Calculated properties

Formula, Symmetry, Theory, Result
SrGaCmO4, I4mm, r²SCAN, hole effective mass in the ab plane 2.1 m_0; hole effective mass along c 3.2 m_0
RaIrF6, R-3m, r²SCAN, hole effective mass in the ab plane 14 m_0; hole effective mass along c 15 m_0
CrN2, P-6m2, r²SCAN, hole effective mass in the ab plane 0.78 m_0; hole effective mass along c 0.49 m_0
HoInSe2, R-3m, r²SCAN+rVV10, hole effective mass in the ab plane 0.40 m_0; hole effective mass along c 0.12 m_0
C17H19NO2S, Cc, r²SCAN+rVV10, hole mass 13° off the c-axis 47 m_0
BaMnO(BO3), Pnma, r²SCAN+U, "b-axis hole mass mh,b 1.3 m_0; hole effective mass along c 1.4 m_0; effective mass of holes in the a direction 4.0 m_0"
CsICl4, C2/c, r²SCAN+rVV10, "effective hole mass along a direction tilted 2° from the normal to the a–b plane 2.1 m_0; b-axis hole mass mh,b 8.0 m_0; effective mass of holes at 2° to the a-axis 9.1 m_0"
FrRhH4, C2/c, r²SCAN, hole effective mass along c 0.57 m_0; effective mass of holes normal to the (100) plane 41 m_0